Simulation summary

[r²SCAN+rVV10] Ca2SnI3 in P3m1: mass fraction released as I in the first step = 21.9 %